Q: What does RPBE ΔSCF on r2SCAN+rVV10 geometries give for a Br atom (bonded to Si, and to Ti of the surface; one of 4 alike) of intact adsorbed SiBr4 on bare TiN(100) (coverage 0.86 per nm²) (remark: not checked against measurements; partly dissociated, with a bond stretched by over 18%; at best metastable, as a reacted form is lower)?
A: The Br 3d5/2 binding energy shift relative to Br bonded to Si in gas-phase SiBr₄ (work function of the adsorbate-free surface added) is -5.09 eV.

Q: What does PBEsol ΔSCF on r2SCAN+rVV10 geometries give for a Br atom (bonded to Ti, and to 3 Rh of the surface) of intact adsorbed TiBr4 on clean Rh(111) surface (surface coverage 1.01 nm⁻²) (remark: not checked against measurements; partly dissociated, with a bond stretched by over 18%)?
A: The Br 3d5/2 binding energy shift relative to Br bonded to Ti in gas-phase TiBr₄ (work function of the adsorbate-free surface added) is -1.71 eV.

Q: What does HSE06 ΔSCF on r2SCAN+rVV10 geometries give for a Br atom (in Br3Zr; bonded to Zr, and to Zr of the surface; accepting an H bond from O) of the adsorbed product of the step O-H* + ZrBr4 → O-ZrBr3* + HBr on hydroxyl-covered monoclinic ZrO₂(1̄11) with a bridging OH density of 4.5 × 10¹⁴ cm⁻² (surface coverage 0.75 nm⁻²) (remark: not checked against measurements; the product may have lower forms)?
A: The Br 3d5/2 core-level shift (CLS) from the line of Br bound to Zr in gas-phase ZrBr₄ is -2.47 eV.

Q: What does r2SCAN ΔSCF on r2SCAN+rVV10 geometries give for a Br atom (bonded to 3 Cu of the surface) of reacted SiH2Br2 (split into BrH2Si (on Cu) and Br (on Cu)) on clean Cu(111) surface (surface coverage 1.14 nm⁻²) (remark: not checked against measurements; other products may be lower)?
A: The Br 3d5/2 binding energy shift relative to Br bonded to Si in gas-phase SiH₂Br₂ (work function of the adsorbate-free surface added) is -2.88 eV, the Br 3d5/2 BE shift, initial-state part (adsorbate-free surface WF added, reference: Br bonded to Si in gas-phase SiH₂Br₂) is 0.25 eV and the Br 3d5/2 BE shift due to final-state effects, referenced to Br bound to Si in SiH₂Br₂ vapor (WF of the adsorbate-free surface added to the BE) is -3.13 eV.